{"compound": "monoclinic zirconium dioxide", "system": "complex of a fluorine-for-oxygen substitution and a scandium-for-zirconium substitution (F_{O}–Sc_{Zr}), charge 0, on the O site with 3 Zr at 2.05 to 2.16 Å, atom: F with 2 Zr at 2.16 to 2.28 Å, 1 Sc at 2.18 Å and 4 O at 2.53 to 2.77 Å, part of the defect", "method": "HSE06 ΔSCF on r2SCAN geometries", "remark": "such values missed their lab check, which had only other elements", "F 1s binding energy minus that of fluorine substituting for oxygen in charge state +1 [eV]": -0.48}
{"compound": "adsorbate-free W(110)", "system": "F atom (bonded to W; F-W 1.84 Å; one of 2 alike) of intact adsorbed WF6, adsorbate coverage of 0.88 per nm²", "method": "RPBE ΔSCF on r2SCAN+rVV10 geometries", "remark": "not checked against measurements; at best metastable, as a reacted form is lower", "BE(F 1s) + Φ(adsorbate-free surface) − BE(F 1s, F bonded to W in WF6 gas) [eV]": -3.72}
{"compound": "a-HfO2 with OH coverage of 6.7 nm⁻²", "system": "F atom (bonded to Ti, and to Hf of the surface) of intact adsorbed TiF4, adsorbate coverage of 0.84 per nm²", "method": "r2SCAN ΔSCF on r2SCAN+rVV10 geometries", "remark": "not checked against measurements; one small patch, and a learned potential made the glass; partly dissociated, with a bond stretched by over 18%; a bond of the surface opens", "F 1s binding energy minus that of F bonded to Ti in gaseous TiF4 [eV]": -3.04, "initial-state contribution to the fluorine 1s chemical shift from fluorine bonded to titanium in TiF4 vapour [eV]": -1.84, "final-state relaxation contribution to the F 1s chemical shift from fluorine bonded to titanium in the free TiF4 molecule [eV]": -1.20}
{"compound": "clean RuAl(110)", "system": "F atom (bonded to Al of the surface; one of 2 alike) of reacted ClF3 (split into Cl (on Al and Ru), F (on Al and Ru) and 2 × F (on Al)), adsorbate coverage of 1.00 per nm²", "method": "r2SCAN ΔSCF on r2SCAN+rVV10 geometries", "remark": "not checked against measurements; other products may be lower", "ΔEB(F 1s) + Φ(adsorbate-free surface), relative to the average over 3 F bonded to Cl in gaseous ClF3 [eV]": -4.29, "initial-state part of the F 1s shift (relative to F bonded to Cl in gaseous ClF3, a mean over 3 such atoms, after adding the adsorbate-free surface's work function) [eV]": -1.53, "final-state (screening) part of the F 1s shift (relative to F bonded to Cl in gaseous ClF3, a mean over 3 such atoms, after adding the adsorbate-free surface's work function) [eV]": -2.76}
{"compound": "β-phase Ga2O3 (010) facet with a hydroxyl layer of 5.8 terminally bound and 5.8 bridge-bonded OH per nm²", "system": "F atom (in F6Mo; bonded to Mo; one of 4 alike) of reacted MoF6 (split into F5MoO (with O from the slab, on Ga) and F (on Ga)), adsorbate coverage of 0.73 per nm²", "method": "PBEsol ΔSCF on r2SCAN+rVV10 geometries", "remark": "not checked against measurements; other products may be lower", "F 1s binding energy minus that of F bonded to Mo in gaseous MoF6 [eV]": -3.41}
{"compound": "AlN(0001), with NH2 on three in four of the top Al atoms and NH3 on the rest", "system": "F atom (in HF; bonded to H; accepting 2 H bonds from N, donating an H bond to N) of reacted ClF3 (split into ClF2 (with no bond to the surface) and F (on H)), coverage 1.00 per nm²", "method": "r2SCAN ΔSCF on r2SCAN+rVV10 geometries", "remark": "not checked against measurements; the slab has an unscreened polarization field; other products may be lower", "core-level F 1s binding-energy shift relative to F bonded to Cl in gaseous ClF3, a mean over 3 such atoms [eV]": -5.69, "initial-state contribution to the F 1s core-level shift relative to F bonded to Cl in gaseous ClF3, a mean over 3 such atoms [eV]": -4.84, "final-state (screening) contribution to the F 1s binding-energy shift relative to F bonded to Cl in gaseous ClF3, averaged over 3 such atoms [eV]": -0.85}
{"compound": "clean hexagonal La2O3(0001)", "system": "F atom (in F4S; bonded to S; F-S 1.58 Å) of reacted SF6 (split into F4S (on La) and 2 × F (on La)), adsorbate coverage of 0.83 per nm²", "method": "r2SCAN ΔSCF on r2SCAN+rVV10 geometries", "remark": "not checked against measurements; other products may be lower; a little less sure, as it converged slowly", "F 1s binding energy minus that of F bonded to S in gaseous SF6 [eV]": -2.12, "final-state relaxation contribution to the F 1s chemical shift from fluorine bonded to sulfur in the free SF6 molecule [eV]": -1.86}
{"compound": "hydroxylated wurtzite ZnO(0001) surface with 5.6 OH per nm² in bridge sites", "system": "F atom (bonded to Zn of the surface) of intact adsorbed ClF3, adsorbate coverage of 0.92 per nm²", "method": "r2SCAN ΔSCF on r2SCAN+rVV10 geometries", "remark": "not checked against measurements; the slab has an unscreened polarization field; partly dissociated, with a bond stretched by over 18%; at best metastable, as a reacted form is lower; a bond of the surface opens", "F 1s CLS (ref. F bonded to Cl in ClF3 gas, heavy-neighbour distance 1.71 Å) [eV]": -5.42, "initial-state part of the F 1s shift (relative to F bonded to Cl in gaseous ClF3, 1.71 Å from its heavy neighbour) [eV]": -3.40, "final-state (screening) part of the F 1s shift (relative to F bonded to Cl in gaseous ClF3, 1.71 Å from its heavy neighbour) [eV]": -2.02}
{"compound": "hydroxylated anatase TiO2 (001) facet with 4.7 singly coordinated OH groups per nm²", "system": "F atom (bonded to Ti of the surface; one of 2 alike) of reacted NF3 (split into NO (with O from the slab, with no bond to the surface) and 3 × F (on Ti)), adsorbate coverage of 0.78 per nm²", "method": "r2SCAN ΔSCF on r2SCAN+rVV10 geometries", "remark": "not checked against measurements; the real surface's full reconstruction is left out; other products may be lower", "F 1s binding energy minus that of F bonded to N in gaseous NF3 [eV]": -4.84, "initial-state contribution to the fluorine 1s chemical shift from fluorine bonded to nitrogen in NF3 vapour [eV]": -2.26, "final-state relaxation contribution to the F 1s chemical shift from fluorine bonded to nitrogen in the free NF3 molecule [eV]": -2.58}
{"compound": "Si0.5Ge0.5(100) passivated with OH on the Si end and H on the Ge end of every dimer, switching sides from one dimer to the next in the row", "system": "F atom (in C5H2F6O2; bonded to C; one of 6 alike) of reacted hexafluoroacetylacetone (enol) (inserted into a surface Ge-Si bond), adsorbate coverage of 0.82 per nm²", "method": "PBEsol ΔSCF on r2SCAN+rVV10 geometries", "remark": "not checked against measurements; one random arrangement of the alloy; other products may be lower", "F 1s binding energy shift with respect to F bonded to C in Hhfac vapor, average of 6 like atoms [eV]": -2.08}
{"compound": "clean GaN(10-10)", "system": "F atom (bonded to Mo; F-Mo 1.82 Å; one of 2 alike) of intact adsorbed MoF6, adsorbate coverage of 1.01 per nm²", "method": "HSE06 ΔSCF on r2SCAN+rVV10 geometries", "remark": "not checked against measurements; less sure, as electrons probably drifted into a level that the hole pulls down", "F 1s binding energy minus that of F bonded to Mo in gaseous MoF6 [eV]": -3.17}
{"compound": "bare Al(111)", "system": "F atom (bonded to C; one of 2 alike) of intact adsorbed CF2, coverage 0.91 per nm²", "method": "r2SCAN ΔSCF on r2SCAN+rVV10 geometries", "remark": "not checked against measurements; at best metastable, as a reacted form is lower", "BE(F 1s) + Φ(adsorbate-free surface) − BE(F 1s, F bonded to C in CF2 gas) [eV]": -5.82, "F 1s BE shift, initial-state part (adsorbate-free surface WF added, reference: F bonded to C in gas-phase CF2) [eV]": -2.21, "electronic relaxation part of the work-function-corrected fluorine 1s XPS shift vs. F attached to C in CF2 vapour (Φ of the adsorbate-free surface added) [eV]": -3.61}
{"compound": "a-Si3N4 with 4.3 NH2/nm² and 4.3 NH/nm²", "system": "F atom (in C4F5; bonded to C; F-C 1.37 Å; one of 3 alike) of reacted hexafluorobutadiene (split into C4F5 (on N) and F (on Si)), adsorbate coverage of 0.86 per nm²", "method": "r2SCAN ΔSCF on r2SCAN+rVV10 geometries", "remark": "not checked against measurements; one small patch, and a learned potential made the glass; the surface is metastable, as it has a lower form; other products may be lower; less sure, as electrons probably drifted into a level that the hole pulls down", "core-level F 1s binding-energy shift (relative to F bonded to C in gaseous C4F6, a weighted mean over 6 such atoms) [eV]": -3.10, "final-state (screening) part of the F 1s shift (relative to F bonded to C in gaseous C4F6, a weighted mean over 6 such atoms) [eV]": -1.38}
{"compound": "bare Rh(111)", "system": "F atom (bonded to C; one of 6 alike) of intact adsorbed hexafluoroacetylacetone (enol), coverage 1.01 per nm²", "method": "r2SCAN ΔSCF on r2SCAN+rVV10 geometries", "remark": "not checked against measurements", "core-level F 1s binding-energy shift (relative to F bonded to C in gaseous Hhfac, a mean over 6 such atoms, after adding the adsorbate-free surface's work function) [eV]": -2.38, "initial-state part of the F 1s shift (relative to F bonded to C in gaseous Hhfac, a mean over 6 such atoms, after adding the adsorbate-free surface's work function) [eV]": -0.31, "final-state (screening) part of the F 1s shift (relative to F bonded to C in gaseous Hhfac, a mean over 6 such atoms, after adding the adsorbate-free surface's work function) [eV]": -2.07}
{"compound": "cubic Sc2O3", "space_group": "Ia-3", "system": "Al on Sc's site next to F on O's site, charge -1, on the Sc site with 6 O at 2.12 Å, atom: F with 1 Al at 1.94 Å, 3 Sc at 2.19 to 2.32 Å and 1 O at 2.49 Å, part of the defect", "method": "PBEsol ΔSCF on r2SCAN geometries", "remark": "such values missed their lab check, which had only other elements", "F 1s binding energy minus that of fluorine substituting for oxygen in charge state +1 [eV]": -0.63}
{"compound": "bare α-Al2O3 (0001) substrate", "system": "F atom (in F4W; bonded to W; one of 2 alike) of the adsorbed product of the step WF5* → WF4* + F* (earlier: WF6 dissociates at its bond to F), adsorbate coverage of 0.73 per nm²", "method": "PBEsol ΔSCF on r2SCAN+rVV10 geometries", "remark": "not checked against measurements; the product may have lower forms; less sure, as electrons probably drifted into a level that the hole pulls down", "F 1s binding energy minus that of F bonded to W in gaseous WF6 [eV]": -2.98}
{"compound": "2×1-reconstructed Si(100) slab with both atoms of every dimer singly F-terminated", "system": "F atom (bonded to Si of the surface; one of 3 alike) of reacted ClF3 (split into Cl (on Si) and 3 × F (on Si)), adsorbate coverage of 0.85 per nm²", "method": "r2SCAN ΔSCF on r2SCAN+rVV10 geometries", "remark": "not checked against measurements; other products may be lower", "core-level F 1s binding-energy shift relative to F bonded to Cl in gaseous ClF3, a mean over 3 such atoms [eV]": -0.82, "initial-state contribution to the F 1s core-level shift relative to F bonded to Cl in gaseous ClF3, a mean over 3 such atoms [eV]": 0.36, "final-state (screening) contribution to the F 1s binding-energy shift relative to F bonded to Cl in gaseous ClF3, averaged over 3 such atoms [eV]": -1.18}
{"compound": "wurtzite BeO", "space_group": "P63mc", "system": "F on O's site next to F on O's site, charge -2, atom: F with 2 Be at 1.53 to 1.67 Å, part of the defect", "method": "HSE06 ΔSCF on r2SCAN geometries", "remark": "such values missed their lab check, which had only other elements", "F 1s binding energy minus that of fluorine substituting for oxygen in charge state +1 [eV]": -4.07}
{"compound": "adsorbate-free Ta(110)", "system": "F atom (bonded to 3 Ta of the surface) of reacted SiF4 (split into F3Si (on Ta) and F (on Ta)), adsorbate coverage of 0.81 per nm²", "method": "r2SCAN ΔSCF on r2SCAN+rVV10 geometries", "remark": "not checked against measurements; other products may be lower", "BE(F 1s) + Φ(adsorbate-free surface) − BE(F 1s, F bonded to Si in SiF4 gas) [eV]": -4.29, "F 1s BE shift, initial-state part (adsorbate-free surface WF added, reference: F bonded to Si in gas-phase SiF4) [eV]": 0.34, "electronic relaxation part of the work-function-corrected fluorine 1s XPS shift vs. F attached to Si in SiF4 vapour (Φ of the adsorbate-free surface added) [eV]": -4.63}
{"compound": "NH-terminated TiN(111) (1 ML of NH on the sites of the next N layer)", "system": "F atom (in F5W; bonded to W) of the adsorbed product of the step N-H* + WF6 → N-WF5* + HF, adsorbate coverage of 1.08 per nm²", "method": "r2SCAN ΔSCF on r2SCAN+rVV10 geometries", "remark": "not checked against measurements; an idealized termination; the product may have lower forms; a charge-transfer final state, so the main line may lie higher", "BE(F 1s) + Φ(adsorbate-free surface) − BE(F 1s, F bonded to W in WF6 gas) [eV]": -7.30, "electronic relaxation part of the work-function-corrected fluorine 1s XPS shift vs. F attached to W in WF6 vapour (Φ of the adsorbate-free surface added) [eV]": -2.29}
{"compound": "adsorbate-free Ru(0001)", "system": "F atom (bonded to Ta, and to Ru of the surface; one of 3 alike) of intact adsorbed TaF5, adsorbate coverage of 0.99 per nm²", "method": "r2SCAN ΔSCF on r2SCAN+rVV10 geometries", "remark": "not checked against measurements", "ΔEB(F 1s) + Φ(adsorbate-free surface), relative to the average over 5 F bonded to Ta in gaseous TaF5 [eV]": -3.62, "initial-state part of the F 1s shift (relative to F bonded to Ta in gaseous TaF5, a mean over 5 such atoms, after adding the adsorbate-free surface's work function) [eV]": -0.56, "final-state (screening) part of the F 1s shift (relative to F bonded to Ta in gaseous TaF5, a mean over 5 such atoms, after adding the adsorbate-free surface's work function) [eV]": -3.06}
{"compound": "bare GaAs(110)", "system": "F atom (bonded to Ga of the surface) of reacted XeF2 (split into Xe (with no bond to the surface), F (on Ga) and F (on As)), coverage 0.74 per nm²", "method": "PBEsol ΔSCF on r2SCAN+rVV10 geometries", "remark": "not checked against measurements; other products may be lower", "F 1s binding energy minus that of F bonded to Xe in gaseous XeF2 [eV]": -3.25}
{"compound": "amorphous Si2N2O with 1.7 NH2, 3.4 OH and 3.4 NH per nm²", "system": "F atom (in CF2; bonded to C; one of 2 alike) of reacted CF2 (inserted into a surface Si-N bond), coverage 0.85 per nm²", "method": "PBEsol ΔSCF on r2SCAN+rVV10 geometries", "remark": "not checked against measurements; one small patch, and a learned potential made the glass; the surface is metastable, as it has a lower form; other products may be lower", "F 1s binding energy minus that of F bonded to C in gaseous CF2 [eV]": -4.43}